Simulation summary

Calculations on the (110) facet of B2 LiAg (d_slab = 6.7 Å) with LDA (remark: doubtful: it includes the strain energy of another functional's geometry) yield a surface formation energy of 0.82 J/m2.
Calculations on the (001) facet of cubic Ni (nickel) (Fm-3m, #225) (d_slab = 8.7 Å) with PBE (remark: doubtful: it includes the strain energy of another functional's geometry) yield a surface formation energy of 2.21 J/m2. In the lab, Ni (Fm-3m) shows a mean surface energy of 2.385 J/m² (high temperature, printed temperature unit doubtful).
Calculations on the (11-20) facet of trigonal ordered Ga0.5Al0.5N (P3m1, #156) (d_slab = 4.7 Å) with LDA (remark: doubtful: it includes the strain energy of another functional's geometry) yield a surface formation energy of 2.37 J/m2.
With LDA, we obtain for the (11-20) facet of hexagonal HfGa (P-6m2, #187) (d_slab = 10.9 Å) (remark: doubtful: it includes the strain energy of another functional's geometry) a surface formation energy of 1.48 J/m2.
With PBE, we obtain for the (100) surface of RbO (Immm) (4.2 Å film) a surface formation energy of 0.34 J/m2.
With PBEsol, we obtain for the (11-20) facet of trigonal EuGaAl2As (P3m1, #156) (d_slab = 8.5 Å) a surface formation energy of 0.83 J/m2.
With PW91, we obtain for the (010) facet of orthorhombic Mg2ZnO3 (Immm, #71) (d_slab = 8.5 Å) (remark: doubtful: it includes the strain energy of another functional's geometry) a surface formation energy of 0.72 J/m2.
With PET-OMAD-S (machine-learned potential), we obtain for the (111) facet of cubic Ru (elemental ruthenium) (Fm-3m, #225) (d_slab = 19.8 Å) a surface formation energy of 2.47 J/m2.
With PET-OMAD-S (machine-learned potential), we obtain for the (10-10) facet of wurtzite boron monophosphide (P63mc, #186) (d_slab = 8.3 Å) a surface formation energy of 1.74 J/m2.
With rigid-ion Morse (force field), we obtain for the (11-20) facet of trigonal MgZn2O3 (P3m1, #156) (d_slab = 8.1 Å) a surface formation energy of 1.28 J/m2.
With PET-OMAD-S (machine-learned potential), we obtain for the (110) facet of cubic AlSb (aluminium antimonide) (F-43m, #216) (d_slab = 6.6 Å) a surface formation energy of 0.62 J/m2.
Calculations on the (110) facet of zinc blende cadmium monosulfide (F-43m, #216) (d_slab = 12.6 Å) with PET-MAD-S 1.6+D3(BJ) (machine-learned potential) yield a surface formation energy of 0.58 J/m2.